crystal & symmetry & theory & remark & heat of formation [eV atom⁻¹] \\
\hline
ZrNiRh2 & Pmmm & r²SCAN & - & -0.65 \\
LaZn2GaAl & Imm2, #44 & PBEsol & - & -0.48 \\
NaAuTeSe2 & C2/c, #15 & PBEsol+D3 & doubtful: it relaxed to a cell whose proportions differ from the given one's by over 8% & -0.27 \\
Ga3AsSeS2 & Cm, #8 & rev-vdW-DF2 & - & -0.22 \\